DFT results

At the r2SCAN level, ZrRh₂Pt₈ [C2/m, monoclinic] shows a Rh-site field-gradient asymmetry parameter of 0.86. At the r²SCAN+rVV10 level, ZnAl2Te2Se2 [C2] shows a Zn rms displacement from equilibrium along a, ⟨u_a²⟩^(1/2), at 298 K of 0.121 Å, an rms vibrational amplitude of Zn in the b direction at 298 K of 0.123 Å, a root-mean-square displacement of zinc along the c axis at 298 K of 0.120 Å, an Al rms displacement from equilibrium along a, ⟨u_a²⟩^(1/2), at 298 K of 0.102 Å, an rms vibrational amplitude of Al in the b direction at 298 K of 0.103 Å and a root-mean-square displacement of aluminum along the c axis at 298 K of 0.105 Å.